Calculated properties

diamond cubic Si (Fd-3m), nearest-neighbor O_i–In_Si pair, charge state +1, Cs symmetry / PBEsol at r2SCAN's lattice (remark: the structure may be metastable in r2SCAN) / mean distance from O to 2 Si neighbours (for the defect's O, 64-site cell, one k-point) 1.668 Å